Calculated properties

r2SCAN meta-GGA predicts that TiFe3 (space group Pm-3m) has a spin polarisation P of the electric current of -25 %, a lowest Drude plasma frequency in any crystal direction of 3.67 eV, a largest plasma energy ħω_p along any direction of 3.67 eV, a product of bulk resistivity and electron mean free path of 11.9 10⁻¹⁶ Ω m², a ρ0λ along the optimal transport axis of 11.9 10⁻¹⁶ Ω m² and a ρλ along the worst axis of 11.9 10⁻¹⁶ Ω m².